Calculated properties

- Ga4Al2N3P3 (space group R3): SevenNet-l3i5 (machine-learned potential) volume 16 Å³ per atom